Formula; Space group; Method; Result
ordered W0.5Mo0.5Ni3; Pmm2; DFT-r2SCAN; "average volume of tungsten atoms by Bader partitioning 13.5 Å³; average volume of molybdenum atoms by Bader partitioning 12.8 Å³; average volume of nickel atoms by Bader partitioning 11.0 Å³"
Y2RuIrGa4; Amm2; DFT-r2SCAN; "average volume of yttrium atoms by Bader partitioning 15.1 Å³; average volume of ruthenium atoms by Bader partitioning 21.9 Å³; average volume of iridium atoms by Bader partitioning 24.5 Å³; average volume of gallium atoms by Bader partitioning 17.3 Å³"
BeP2O6; P2_1/c; DFT-r2SCAN; "average volume of beryllium atoms by Bader partitioning 1.4 Å³; average volume of phosphorus atoms by Bader partitioning 2.8 Å³; average volume of oxygen atoms by Bader partitioning 16.2 Å³"
Sr2Au3In4Bi; P-4m2; DFT-r2SCAN; "average volume of strontium atoms by Bader partitioning 21.3 Å³; average volume of gold atoms by Bader partitioning 30.9 Å³; average volume of indium atoms by Bader partitioning 24.4 Å³; average volume of bismuth atoms by Bader partitioning 31.9 Å³"
C6H2CdN2O4; P2_1/c; r²SCAN+rVV10; "average volume of cadmium atoms by Bader partitioning 15.4 Å³; average volume of carbon atoms by Bader partitioning 7.4 Å³; average volume of oxygen atoms by Bader partitioning 16.0 Å³; average volume of nitrogen atoms by Bader partitioning 13.8 Å³; average volume of hydrogen atoms by Bader partitioning 5.4 Å³"
AuBi2Se; R-3m; r²SCAN+rVV10; "average volume of gold atoms by Bader partitioning 25.8 Å³; average volume of bismuth atoms by Bader partitioning 25.3 Å³; average volume of selenium atoms by Bader partitioning 28.0 Å³"
La3ZnSn2; Pnma; DFT-r2SCAN; "average volume of lanthanum atoms by Bader partitioning 27.4 Å³; average volume of zinc atoms by Bader partitioning 23.7 Å³; average volume of tin atoms by Bader partitioning 40.1 Å³"
frolovite (Ca[B(OH)4]2); -; r²SCAN+rVV10; "average volume of calcium atoms by Bader partitioning 11.6 Å³; average volume of hydrogen atoms by Bader partitioning 1.7 Å³; average volume of boron atoms by Bader partitioning 1.2 Å³; average volume of oxygen atoms by Bader partitioning 14.3 Å³"
MgZnS2; P-4m2; DFT-r2SCAN; "average volume of magnesium atoms by Bader partitioning 6.2 Å³; average volume of zinc atoms by Bader partitioning 13.5 Å³; average volume of sulfur atoms by Bader partitioning 32.3 Å³"
Sr3RhAg; P2_1/c; DFT-r2SCAN; "average volume of strontium atoms by Bader partitioning 25.3 Å³; average volume of rhodium atoms by Bader partitioning 43.5 Å³; average volume of silver atoms by Bader partitioning 46.9 Å³"
Ti4O7; P1; r²SCAN+U; "average volume of titanium atoms by Bader partitioning 7.5 Å³; average volume of oxygen atoms by Bader partitioning 12.6 Å³"
Tl2CaSnO6; R3; DFT-r2SCAN; "average volume of thallium atoms by Bader partitioning 16.8 Å³; average volume of calcium atoms by Bader partitioning 11.5 Å³; average volume of tin atoms by Bader partitioning 10.2 Å³; average volume of oxygen atoms by Bader partitioning 13.8 Å³"
Rb2CeI6; P2_1/c; r²SCAN+rVV10; "average volume of rubidium atoms by Bader partitioning 30.0 Å³; average volume of cerium atoms by Bader partitioning 20.2 Å³; average volume of iodine atoms by Bader partitioning 53.0 Å³"
C16H14N2O3; P-1; r²SCAN+rVV10; "average volume of carbon atoms by Bader partitioning 9.7 Å³; average volume of hydrogen atoms by Bader partitioning 6.2 Å³; average volume of oxygen atoms by Bader partitioning 15.8 Å³; average volume of nitrogen atoms by Bader partitioning 14.4 Å³"
Y6AuSe5; C2/m; DFT-r2SCAN; "average volume of yttrium atoms by Bader partitioning 16.0 Å³; average volume of gold atoms by Bader partitioning 37.5 Å³; average volume of selenium atoms by Bader partitioning 32.2 Å³"
Rb3GaSe3; C2/m; r²SCAN+rVV10; "average volume of rubidium atoms by Bader partitioning 30.1 Å³; average volume of gallium atoms by Bader partitioning 14.9 Å³; average volume of selenium atoms by Bader partitioning 44.2 Å³"
Y2Rh2Ir3B4; Fmmm; DFT-r2SCAN; "average volume of yttrium atoms by Bader partitioning 14.3 Å³; average volume of rhodium atoms by Bader partitioning 15.9 Å³; average volume of iridium atoms by Bader partitioning 19.2 Å³; average volume of boron atoms by Bader partitioning 8.0 Å³"
ordered RuI2.5Br0.5; Amm2; r²SCAN+rVV10; "average volume of ruthenium atoms by Bader partitioning 15.4 Å³; average volume of iodine atoms by Bader partitioning 38.6 Å³; average volume of bromine atoms by Bader partitioning 31.9 Å³"
K3YF6; P21/c; DFT-r2SCAN; "average volume of potassium atoms by Bader partitioning 20.0 Å³; average volume of yttrium atoms by Bader partitioning 12.3 Å³; average volume of fluorine atoms by Bader partitioning 18.5 Å³"
Fe5NiRh2; I4/mmm; DFT-r2SCAN; "average volume of iron atoms by Bader partitioning 11.0 Å³; average volume of nickel atoms by Bader partitioning 12.5 Å³; average volume of rhodium atoms by Bader partitioning 16.3 Å³"
Cu2MgSbSe4; I-42m; r²SCAN+rVV10; "average volume of copper atoms by Bader partitioning 15.4 Å³; average volume of magnesium atoms by Bader partitioning 6.9 Å³; average volume of antimony atoms by Bader partitioning 26.6 Å³; average volume of selenium atoms by Bader partitioning 32.7 Å³"
Rb3Cu2VCl9; P-3m1; r²SCAN+U+rVV10; "average volume of rubidium atoms by Bader partitioning 25.6 Å³; average volume of copper atoms by Bader partitioning 11.1 Å³; average volume of vanadium atoms by Bader partitioning 9.4 Å³; average volume of chlorine atoms by Bader partitioning 26.9 Å³"
CaLaCuSe3; Pnma; r²SCAN+rVV10; "average volume of calcium atoms by Bader partitioning 14.2 Å³; average volume of lanthanum atoms by Bader partitioning 21.4 Å³; average volume of copper atoms by Bader partitioning 14.6 Å³; average volume of selenium atoms by Bader partitioning 30.6 Å³"
YZn6Ga2; P4/mmm; DFT-r2SCAN; "average volume of yttrium atoms by Bader partitioning 16.5 Å³; average volume of zinc atoms by Bader partitioning 15.1 Å³; average volume of gallium atoms by Bader partitioning 19.7 Å³"